Calculated properties

B2Ga2Nb3Ta in Cm by DFT (r2SCAN) => average bond length from Ta to its 3 closest atoms 2.236 Å, average bond length from Nb to its 3 closest atoms 2.228 Å